{"compound": "P-3m1 ZrS2(0001) on F-43m SiC(111)B", "method": "r2SCAN+rVV10 with HSE06 band edges", "valence band step from SiC to ZrS2 [eV]": -0.345, "conduction band step from SiC to ZrS2 [eV]": -0.898}
{"compound": "orthorhombic La3TaO7(110) on top of cubic GaAs(111)B", "method": "r2SCAN+rVV10 with HSE06 band edges", "valence band step from GaAs to La3TaO7 [eV]": -2.94, "conduction band step from GaAs to La3TaO7 [eV]": 0.684}
{"compound": "orthorhombic PtGeSe(010) on top of monoclinic Ga2O3(100), fit 2", "method": "r2SCAN+rVV10 with HSE06 band edges", "valence band step from Ga2O3 to PtGeSe [eV]": 1.85, "conduction band step from Ga2O3 to PtGeSe [eV]": -1.42}
{"compound": "P-3m1 CaMg2N2(0001) on I41/amd LuVO4(100)", "method": "r2SCAN+rVV10 with HSE06 band edges", "valence band step from LuVO4 to CaMg2N2 [eV]": 3.56, "conduction band step from LuVO4 to CaMg2N2 [eV]": 2.44}
{"compound": "tetragonal Ga2Te5(100) on top of triclinic Bi4O7(010)", "method": "r2SCAN+rVV10 with HSE06 band edges", "valence band step from Bi4O7 to Ga2Te5 [eV]": 0.0622, "conduction band step from Bi4O7 to Ga2Te5 [eV]": -0.534}
{"compound": "hexagonal CuI(0001)A on top of hexagonal MoSe2(0001)", "method": "r2SCAN+rVV10 with HSE06 band edges", "valence band step from MoSe2 to CuI [eV]": 0.645, "conduction band step from MoSe2 to CuI [eV]": 1.84}
{"compound": "P63/mmc GaSe(0001) on Fm-3m K2O(111)", "method": "r2SCAN+rVV10 with HSE06 band edges", "valence band step from K2O to GaSe [eV]": -0.794, "conduction band step from K2O to GaSe [eV]": -2.22}
{"compound": "tetragonal ZrSiO4(100) on top of orthorhombic MgTe2O5(110)", "method": "r2SCAN+rVV10 with HSE06 band edges", "valence band step from MgTe2O5 to ZrSiO4 [eV]": -2.05, "conduction band step from MgTe2O5 to ZrSiO4 [eV]": 1.17}
{"compound": "P42/mnm NiF2(100) on Pbcn AlTaO4(010)", "method": "r2SCAN+rVV10 with HSE06 band edges", "valence band step from AlTaO4 to NiF2 [eV]": -0.923, "conduction band step from AlTaO4 to NiF2 [eV]": 0.0827}
{"compound": "hexagonal MoTe2(0001) on top of cubic InP(100)", "method": "r2SCAN+rVV10 with HSE06 band edges", "valence band step from InP to MoTe2 [eV]": -0.246, "conduction band step from InP to MoTe2 [eV]": -0.419}
{"compound": "Fm-3m Mg2Ge(111) on I-42d CuAlS2(110)", "method": "r2SCAN+rVV10 with HSE06 band edges", "valence band step from CuAlS2 to Mg2Ge [eV]": 1.90, "conduction band step from CuAlS2 to Mg2Ge [eV]": -0.814}
{"compound": "P-6c2 BaTiSi3O9(11-20) on Ibam SiSe2(100)", "method": "r2SCAN+rVV10 with HSE06 band edges", "valence band step from SiSe2 to BaTiSi3O9 [eV]": -2.46, "conduction band step from SiSe2 to BaTiSi3O9 [eV]": -0.0525}
{"compound": "Fm-3m PbF2(110) on P3221 SiO2(01-11)", "method": "r2SCAN+rVV10 with HSE06 band edges", "valence band step from SiO2 to PbF2 [eV]": 0.988, "conduction band step from SiO2 to PbF2 [eV]": -1.45}
{"compound": "cubic NaBr(100) on top of cubic UO3(100)", "method": "r2SCAN+rVV10 with HSE06 band edges", "valence band step from UO3 to NaBr [eV]": 0.0915, "conduction band step from UO3 to NaBr [eV]": 3.09}
{"compound": "orthorhombic RuP2(101) on top of orthorhombic Pb2OClF(010)", "method": "r2SCAN+rVV10 with HSE06 band edges", "valence band step from Pb2OClF to RuP2 [eV]": 1.86, "conduction band step from Pb2OClF to RuP2 [eV]": -0.427}
{"compound": "F-43m GaAs(100) on P42/mnm MgF2(100)", "method": "r2SCAN+rVV10 with HSE06 band edges", "valence band step from MgF2 to GaAs [eV]": 6.77, "conduction band step from MgF2 to GaAs [eV]": -1.55}
{"compound": "P4/nmm BaZrN2(001) on I-42m Cu2CdGeSe4(001)", "method": "r2SCAN+rVV10 with HSE06 band edges", "valence band step from Cu2CdGeSe4 to BaZrN2 [eV]": 0.657, "conduction band step from Cu2CdGeSe4 to BaZrN2 [eV]": 1.81}
{"compound": "cubic PbS(111) on top of rhombohedral RbNdO2(0001)", "method": "r2SCAN+rVV10 with HSE06 band edges", "remark": "4f levels left out", "valence band step from RbNdO2 to PbS [eV]": 2.47, "conduction band step from RbNdO2 to PbS [eV]": -1.87}
{"compound": "cubic Si(110) on top of hexagonal YSF(0001), fit 2", "method": "r2SCAN+rVV10 with HSE06 band edges", "valence band step from YSF to Si [eV]": 1.58, "conduction band step from YSF to Si [eV]": -0.838}
{"compound": "cubic GaSb(110) on top of cubic Xe(110)", "method": "r2SCAN+rVV10 with HSE06 band edges", "valence band step from Xe to GaSb [eV]": 3.77, "conduction band step from Xe to GaSb [eV]": -2.58}
{"compound": "rhombohedral RbDyS2(10-14) on top of trigonal CaCd2As2(10-11)", "method": "r2SCAN+rVV10 with HSE06 band edges", "remark": "4f levels left out", "valence band step from CaCd2As2 to RbDyS2 [eV]": -1.87, "conduction band step from CaCd2As2 to RbDyS2 [eV]": 0.366}
{"compound": "tetragonal AgGaTe2(110) on top of orthorhombic K2S3(010), fit 2", "method": "r2SCAN+rVV10 with HSE06 band edges", "valence band step from K2S3 to AgGaTe2 [eV]": 0.296, "conduction band step from K2S3 to AgGaTe2 [eV]": -1.01}
{"compound": "rhombohedral AgScO2(01-12) on top of cubic Si(111), fit 2", "method": "r2SCAN+rVV10 with HSE06 band edges", "valence band step from Si to AgScO2 [eV]": -1.94, "conduction band step from Si to AgScO2 [eV]": 0.469}
{"compound": "cubic Gd2O3(110) on top of cubic Y2O3(110)", "method": "r2SCAN+rVV10 with HSE06 band edges", "remark": "4f levels left out", "valence band step from Y2O3 to Gd2O3 [eV]": 0.192, "conduction band step from Y2O3 to Gd2O3 [eV]": -0.0948}